Ca2MoO5(100) surface (space group C2), 4.3 Å slab / LAK / E_vac − E_CBM 2.27 eV
ordered GaTe0.25Se0.25S0.5 (space group Pm), sheet, 3 ML / rVV10 (remark: doubtful) / E_vac − E_CBM 4.26 eV